Calculated properties

When EuGeSbO6 (space group P312) is calculated with r2SCAN, the other spins edge below the valence band top is 0.34 eV and the other spins edge above the conduction band bottom is 3.57 eV. When InSnVF6 (space group P1, triclinic) is calculated with r2SCAN+U+rVV10, the other spins edge below the valence band top is 0.37 eV and the other spins edge above the conduction band bottom is 1.22 eV. We ran r2SCAN on CdCr2Se3S (space group Imm2, orthorhombic) and found that its other spins edge below the valence band top is 0.09 eV and its other spins edge above the conduction band bottom is 0.09 eV. When Mn3Cr3Sb2O16 (space group Cm) is calculated with r2SCAN+U, the other spins edge below the valence band top is 1.35 eV and the other spins edge above the conduction band bottom is 1.99 eV. When K3CaNp2O9 (space group P3m1, trigonal) is calculated with r2SCAN+U, the other spins edge below the valence band top is 0.01 eV and the other spins edge above the conduction band bottom is 0.06 eV. When Fr2AmF8 (space group I4/mmm, tetragonal) is calculated with r2SCAN, the other spins edge below the valence band top is 0.11 eV and the other spins edge above the conduction band bottom is 1.46 eV. When Rb2La2PaS6 (space group C2/m, monoclinic) is calculated with r2SCAN+rVV10, the other spins edge below the valence band top is 2.29 eV and the other spins edge above the conduction band bottom is 0.08 eV. We ran r2SCAN on CeIrH6 (space group R-3m) and found that its other spins edge below the valence band top is 1.48 eV and its other spins edge above the conduction band bottom is 0.64 eV.